* cubic copper (Cu) (Fm-3m), substitutional-interstitial Co-C pair (Co on the Cu site), periodic simulation cell of 108 sites: PBEsol on rescaled r2SCAN geometries (remark: not checked against measurements; the functionals find different magnetic states; only an order of magnitude, with no vibrational entropy) log10 of the equilibrium association constant K = [XY]/([X][Y]) in dilute solution at 100 °C (pair and free-solute concentrations per host atom) 14.3, log10 of the equilibrium association constant K = [XY]/([X][Y]) in dilute solution at 400 °C (pair and free-solute concentrations per host atom) 8.3
* orthorhombic nickel monosilicide (NiSi) (Pnma), Al_Si–N_Ni pair with N off-center, MnP-type structure, 96-site supercell: r²SCAN (remark: not checked against measurements; may include binding to the vacancy beside N; the interaction reaches far, so further shells and periodic images may matter; only an order of magnitude, with no vibrational entropy) log10 of the equilibrium association constant K = [XY]/([X][Y]) in dilute solution at 100 °C (pair and free-solute concentrations per host atom) 5.9, log10 of the equilibrium association constant K = [XY]/([X][Y]) in dilute solution at 400 °C (pair and free-solute concentrations per host atom) 3.6